Calculated properties

| Formula | Symmetry | Functional | Remark | Density of states within about 0.2 eV of the Fermi level [states/eV per atom] | Spin polarisation near the Fermi level [%] | Largest spin moment on one atom [μB] | observed |
|---|---|---|---|---|---|---|---|
| Mn2Pd3 | I4/mmm | TM | not the ground state | 0.432 | -36.33 | 3.961 | Mn2Pd3 (phase not stated): ordered moment 4.1 μB (for Mn, neutron diffraction) |